Computed values

formula  symmetry  functional  theoretical band gap Eg [eV]
GaInLa2Se5  Cmc2_1, orthorhombic  HSE06  0.91
RuFe8Mo3  P3m1, trigonal  HSE06  0.00
Hf4Se5S  C2/m, monoclinic  HSE06  0.00
Mg3TeO6  P2_1/c, monoclinic  HSE06  5.12
Tl3Y2CrS6  C2/m  HSE06  1.31
NpTl3Cs2O6  C2/m, monoclinic  r2SCAN  1.08
Fe2YSr3O8  Cm, monoclinic  HSE06  1.12
YPuTe2  R-3m  HSE06  0.00
ZnLiKP2O7  Pmc2_1, orthorhombic  HSE06  6.34
RbClO2  Cmcm, orthorhombic  HSE06  4.23
La4AsN2  Cmcm, orthorhombic  r2SCAN  0.00
AlNi4Sc5  P4/mmm, tetragonal  r2SCAN  0.00
YSc2As3  P-3m1  HSE06  0.00
Bi2CrZr4  I4/mcm, tetragonal  r2SCAN  0.00
Zn2GaAl5  Cmcm  r2SCAN  0.00
ZnPd2Y3  P4/mmm, tetragonal  r2SCAN  0.00
CrWV2  P4/mmm, tetragonal  r2SCAN  0.00
Rb5N2I4  P2/m, monoclinic  HSE06  1.63
Au2BaSiSe4  I222, orthorhombic  HSE06  1.36
C20H11Br2NO2  P-1, triclinic  HSE06  2.51
AgRbS3  C2/c, monoclinic  HSE06  1.96
YbAl3(BO3)4  R32  HSE06  3.96
KEuCu2F8  I422  HSE06  4.02
Ba2CeBr8  C2/m  HSE06  2.07
Co3NiMgO8  R-3m, rhombohedral  HSE06  2.37
KRbCs4Sb2  P-6m2, hexagonal  HSE06  0.72
VNbGe4  C2/m, monoclinic  r2SCAN  0.00
SnIrZrLi  F-43m, cubic  HSE06  2.18
Fr3KSe2O6  P-3m1, trigonal  HSE06  5.38
C3H10CdCl3N  Pnma, orthorhombic  HSE06  5.77
MnCd2CsBr8  P-1, triclinic  r2SCAN+U+rVV10  0.31
YBO3  Cmcm  GW (G0W0@r2SCAN)  8.24